| crystal | space group | case | method | remark | result |
|---|---|---|---|---|---|
| 3C-SiC | F-43m | Au on Si's site, net spin 3 μB at charge 0 and 2 μB at charge -1 | HISS | the spin is unsure; this method missed its lab check | (−1/0) CTL above the VBM 1.95 eV; (−1/0) CTL below the CBM 0.80 eV |
| zircon-type hafnium(IV) silicate | - | Mn_Hf, total magnetization (μB): 4 for q = -1, 5 for q = -2 | DD-r²SCAN | - | (−2/−1) CTL above the VBM 3.41 eV; (−2/−1) CTL below the CBM 5.18 eV |
| cubic gallium aluminum phosphide Ga3AlP4 | P-43m | O_i, ordered phase of the alloy | HSE06 | a charge may not be stable; a lower state may be missing; this method missed its lab check | (−2/0) CTL above the VBM 2.12 eV; (−2/0) CTL below the CBM 0.16 eV |
| monoclinic HfO2 | P21/c | Ta on Hf's site next to interstitial H, net spin 1 μB at charge +1 and 0 μB at charge 0, in a metastable form at charge +1 | HISS | one charge is never the lowest (negative U); this method missed its lab check | (0/+1) CTL above the VBM 3.68 eV; (0/+1) CTL below the CBM 2.90 eV |
| 2H-aluminium nitride | - | Ge_Al–Va_N pair, total magnetization (μB): 0 for q = +2, 1 for q = +1 | r²SCAN | this method missed its lab check | (+1/+2) CTL above the VBM 2.36 eV; (+1/+2) CTL below the CBM 2.55 eV |
| rhombohedral Pb2ZrTiO6 (lead zirconate titanate 50/50) | R3m | Pd_i | HSE06 | a lower state may be missing; less sure for a partly filled d or f shell; the host's gap is unsure; this method missed its lab check | (+1/+2) CTL above the VBM 2.14 eV; (+1/+2) CTL below the CBM 1.77 eV; (0/+1) CTL above the VBM 2.56 eV; (0/+1) CTL below the CBM 1.36 eV |
| one Ag interstitial in phosphorus-doped silica glass with one P per eight Si | - | ground-state site in each structural model, averaged over models | DD-PBE0 on r²SCAN geometries | not checked against measurements; the glass is a bond-switching model | (−1/+1) CTL above the VBM 6.98 eV |
| alpha-quartz SiO2 | P3221 | F on O's site next to Mg on Si's site, net spin 0 μB at charge +1 and 1 μB at charge 0 | HISS | it has rearranged away from the named sites; this method missed its lab check | (0/+1) CTL above the VBM 1.82 eV; (0/+1) CTL below the CBM 7.16 eV |
| Cu2O | Pn-3m | Cl on O's site, net spin 1 μB at charge 0 and 0 μB at charge -1, in a metastable form at charge 0 | HISS | it has rearranged away from the named sites; one charge is never the lowest (negative U); this method missed its lab check | (−1/0) CTL above the VBM 0.94 eV; (−1/0) CTL below the CBM 1.92 eV |
| beta-trisilicon tetranitride | - | C_Si–C_Si pair, net spin moment: 1 μB for charge -1, 0 μB for charge -2, metastable defect configuration for charge -1 | HISS | one charge is never the lowest (negative U); this method missed its lab check | (−2/−1) CTL above the VBM 1.95 eV; (−2/−1) CTL below the CBM 4.67 eV |
| HfZrO4 (hafnium zirconate) | Pc | Sc_Hf–Va_O pair, O site, CN = 2 Hf + 2 Zr, ⟨d⟩ = 2.19 Å, M = 1 μB (q = 0) and 0 μB (q = -1), metastable geometry for q = 0 | HISS | this method missed its lab check | (−1/0) CTL above the VBM 4.76 eV; (−1/0) CTL below the CBM 1.74 eV |
| diamond cubic elemental silicon | Fd-3m | C_Si–Cl_i pair, total magnetization (μB): 0 for q = +1, 1 for q = 0 | HISS | this method missed its lab check | (0/+1) CTL above the VBM 1.21 eV; (0/+1) CTL below the CBM 0.22 eV |